First-principles data

NaLaS2 (I41/amd), started as I41/amd
functional: PBE+D3
remark: doubtful: it includes the strain energy of another functional's geometry
formation energy: -2.00 eV per atom